Calculated properties

Q: What does r²SCAN+SOC give for a neutral Cu vacancy (4-fold site) in La2PdCu3Al4 (P-4m2) (40-atom cell, from the pure elements)?
A: The formation energy is 0.9 eV.

Q: What does r²SCAN give for the (1 0 0) RbNa2TaSe4 surface (#121) (d_slab = 15.1 Å)?
A: The electron affinity is 3.8 eV.